FeNa$_2$F$_6$ (#139); r2SCAN+U; μ$_{0M}$: 0.42 T
Ga$_{16}$Co$_7$Ti$_6$ (#139); r2SCAN; μ$_{0M}$: 0.072 T; P(E$_F$): -60 %
Ni(UO2)2(PO4)2·12H2O (P-1); r2SCAN+U+rVV10; μ$_{0M}$: 0.045 T
SrYPuO6 (P-31c); r2SCAN+U; μ$_{0M}$: 0.081 T
CaScFe2Si2C (Cm); r2SCAN; μ$_{0M}$: 0.020 T; P(E$_F$): 35 %
UCs$_3$I$_2$Cl$_6$ (#12); r2SCAN+U; μ$_{0M}$: 0.022 T
MnLiRb$_2$H$_6$ (#164); r2SCAN; μ$_{0M}$: 0.16 T
BaSrCo2O6 (P-6m2); r2SCAN+U; μ$_{0M}$: 0.18 T
NpLiCl$_5$ (#15); r2SCAN+rVV10; μ$_{0M}$: 0.17 T
CrFe7 (Fm-3m); r2SCAN; μ$_{0M}$: 1.85 T; P(E$_F$): -81 %
UPbLi$_2$Br$_8$ (#2); r2SCAN+U; μ$_{0M}$: 0.058 T
Sn$_3$EuI$_8$ (#166); r2SCAN+rVV10; μ$_{0M}$: 0.16 T
FeNi$_2$Se$_4$ (#12); r2SCAN; μ$_{0M}$: 0.17 T; P(E$_F$): -63 %
YbIn$_2$O$_7$B$_2$ (#5); r2SCAN; μ$_{0M}$: 0.028 T; P(E$_F$): -86 %
PuGd$_2$O$_6$ (#71); r2SCAN; μ$_{0M}$: 1.61 T
EuLiH$_3$ (#221); r2SCAN; μ$_{0M}$: 1.58 T; P(E$_F$): 100 %
Ba2PaBr8 (C2/m); r2SCAN+rVV10; μ$_{0M}$: 0.027 T
InPt$_4$Gd (#216); r2SCAN; μ$_{0M}$: 0.75 T; P(E$_F$): 7 %
Yb2AlSbO6 (I4/m); r2SCAN; μ$_{0M}$: 0.019 T; P(E$_F$): -91 %
MnCdSrF$_6$ (#102); r2SCAN+U; μ$_{0M}$: 0.41 T
AlCe$_3$ (#221); r2SCAN; μ$_{0M}$: 0.42 T; P(E$_F$): 55 %
NbTiCaSrO$_6$ (#216); r2SCAN+U; μ$_{0M}$: 0.025 T; P(E$_F$): 5 %
GaCoMg (#74); r2SCAN; μ$_{0M}$: 0.37 T; P(E$_F$): -32 %
CrMg$_2$F$_6$ (#136); r2SCAN+U; μ$_{0M}$: 0.45 T